## H loss from cyclo[CH(CH2CH3)CH2CH2CH2CH2]* to the surface, giving cyclo[C(CH2CH3)CH2CH2CH2CH2]* + H*, on Rh(100)
RPBE//rev-vdW-DF2 results
remark: the reactant is unbound in this method, so this means little
barrier height from the adsorbed reactant to the transition state: 1.10 eV

## CH3CH2I* → C2H5* + I* on Ru(0001) precovered with 1.3 dmbd nm⁻², 1.59 nm² cell, dmbd: 2,3-dimethylbutadiene
optB88-vdW//rev-vdW-DF2 results
remark: the same calculation in rev-vdW-DF2 missed its lab check on clean surfaces' barriers; further bonds break past the saddle
barrier height from the adsorbed reactant to the transition state: 0.16 eV
activation energy of the reverse reaction from the separately adsorbed products: 1.54 eV